First-principles data

| Formula | Space group | Theory | Remark | Magnetic moment per atom [μB/atom] |
|---|---|---|---|---|
| PaPrO₄ | I4₁/amd | r²SCAN | 4f moments left out | 0.00 |
| Rh16W7SeO48 | Fmmm | r²SCAN | - | 0.00 |
| Zn₉Cu₂Nd | I4₁/amd | r²SCAN | 4f moments left out | 0.00 |
| K2NiP2 | Cmcm | r²SCAN | - | 0.00 |